Calculated properties

collision-limit rate theory on ωB97M-V//ωB97X-D3(BJ) run on the gas-phase ligand exchange ScBr3 + SiH(CH3)3 → ScHBr2 + SiBr(CH3)3 (remark: not checked against measurements; no saddle was found, and the real rate may be far lower) finished: base-10 logarithm of an upper limit to the limiting high-pressure rate constant k_∞ in cm³ molecule⁻¹ s⁻¹ at 100 °C = -23.2, base-10 logarithm of an upper limit to the limiting high-pressure rate constant k_∞ in cm³ molecule⁻¹ s⁻¹ at 200 °C = -20.0, base-10 logarithm of an upper limit to the limiting high-pressure rate constant k_∞ in cm³ molecule⁻¹ s⁻¹ at 300 °C = -17.9, base-10 logarithm of an upper limit to the limiting high-pressure rate constant k_∞ in cm³ molecule⁻¹ s⁻¹ at 400 °C = -16.4
r2SCAN with semicore states run on In-Ga-Zn oxide (amorphous, 4:1:1 metal atomic ratio), O atom (bonded to 1 In, 2 Ga and 1 Zn at 1.88 to 2.27 Å), sample 7, generated by quenching, no defect introduced (remark: such values missed their lab check; a learned potential made the glass) finished: ¹⁷O QCC (C_Q) = -3.12 MHz
r2SCAN+rVV10 run on antipolar Pbca-Hf0.25Zr0.75O2 with 6.25% of the host cations replaced by barium and 3.12% of the oxygen sites left vacant to compensate, stress-free, Zr23Hf7Ba2O62 SQS supercell, one configuration finished: volume per cation site = 34.16 Å³
TASK on r2SCAN+rVV10 geometries run on γ-InSe (R3m) with Cl on 2% of the Se sites (3.4×10²⁰ cm⁻³), bulk layered crystal, periodic array of neutral dopants, site beside 3 In (in its layer's upper half, along z), at the undoped r2SCAN+rVV10 lattice, no spin-orbit coupling (remark: the same calculation in HSE06 missed its lab check; the band is ill-defined at some k-points; the sampled k-points may miss some valleys) finished: conduction-electron optical mass m_opt = 0.404 m_0, unscreened plasma frequency = 1.08 eV
rev-vdW-DF2 run on SiF4 on the Si-terminated PtSi(011) surface (axes b < a < c) with a precoverage of 10.1 Si per nm², slab area 1.58 × 10⁻¹⁴ cm² per cell finished: r_max(F–Si), adsorbate-internal bonds = 1.58 Å
DFT-HSE06 run on regular Hf atom (as a self-trapping site) near the interface of HfO2/SiO2 on Si(001), depth 2.8 Å into a-HfO2 from the second SiO2–HfO2 interface (interface 3), bonded to 5 O (remark: one site in one model) finished: total spin magnetic moment (q = 0) = 0.00 μ_B
r2SCAN ΔSCF run on In-Ga-Zn oxide (amorphous, 1:2:1 metal atomic ratio), In atom (with a share of the trapped electrons; neighbours O at 2.06, 2.14, 2.26 and 2.35 Å; nearest metal Ga at 2.60 Å; 3.8 Å from the defect) at interstitial H (charge -1; as a hydroxyl; nearest metals Zn at 2.3 Å, Zn at 2.4 Å, Zn at 2.6 Å, Ga at 2.8 Å and Ga at 3.5 Å) (remark: not checked against measurements; a learned potential made the glass; metals trap two of the electrons, and in HSE06 such forms are almost never as stable as charge +1; includes a lasting rearrangement of the glass; without the cell's charged background, about 0.2 eV higher per unit of positive charge) finished: ΔBE(In 3d) relative to the In mean in the defect-free film = -0.24 eV
RPBE on rescaled r2SCAN geometries run on Ru [P6_3/mmc], Ta_Ru-O_i pair, 96-site supercell, pair distance 1.91 Å, no shared host neighbors, O coordinated to 3 Ru (remark: not checked against measurements) finished: binding energy of the complex (positive if association is favoured) = 0.374 eV
DFT-r2SCAN run on In-Ga-O in the amorphous phase (In:Ga at. ratio 1:2), O atom (of a hydroxyl; neighbours Ga at 2.10 Å (which has 5 O), In at 2.18 Å (5 O), In at 2.32 Å (6 O); H at 0.976 Å; 0.98 Å from the defect) at interstitial H (charge -1; as a hydroxyl; nearest metals Ga at 2.5 Å, Ga at 2.6 Å, In at 2.6 Å, Ga at 2.8 Å and In at 2.8 Å) (remark: such values missed their lab check; a learned potential made the glass; metals trap two of the electrons, and in HSE06 such forms are almost never as stable as charge +1; includes a lasting rearrangement of the glass) finished: ¹⁷O QCC (C_Q) = -5.76 MHz, electric-field-gradient (EFG) asymmetry η = 0.33
DFT-r2SCAN run on ZnSe [F-43m], under [110] uniaxial tensile stress finished: ε_trans along [001] at ε_axial = +15% = -10.0 %, ε_trans along [001] at ε_axial = +17.5% = -11.8 %, ε_trans along [001] at ε_axial = +20% = -13.8 %, ε_trans along [001] at ε_axial = +22.5% = -15.7 %, ε_trans along [001] at ε_axial = +25% = -17.6 %, ε_trans along [001] at ε_axial = +27.5% = -19.4 %
one-shot HSE06 on r2SCAN+rVV10 orbitals and geometries run on freestanding (001)-oriented tetragonal ZrO2 (P42/nmc) thin film with a thickness of 6 cation layers, orientation given for a 3.6 × 3.6 × 5.2 Å bulk cell, each surface carrying 2 adsorbed NH3 per 26 Å² (remark: not checked against measurements; the bare film is only metastable; it may have no barrier to the lower form; only metastable) finished: integral adsorption energy per NH3, starting from the uncovered film (negative for exothermic uptake) = -0.644 eV
HISS run on HfZrO4 [Pc], interstitial O, net spin 0 μB at charge +2 and 1 μB at charge +1, in a metastable form at charge +1 (remark: a lower electronic state was found; one charge is never the lowest (negative U); such values missed their lab check) finished: E(q = +2, R_eq of q = +1) − E(q = +2, R_eq of q = +2) = 3.13 eV, S_HR in charge state +2, from the geometry of charge state +1 = 40, effective phonon frequency ħΩ for charge state +2 in the +2/+1 configuration coordinate diagram = 77 meV, E(q = +1, R_eq of q = +2) − E(q = +1, R_eq of q = +1) = 4.08 eV, S_HR in charge state +1, from the geometry of charge state +2 = 110, effective phonon frequency ħΩ for charge state +1 in the +2/+1 configuration coordinate diagram = 35 meV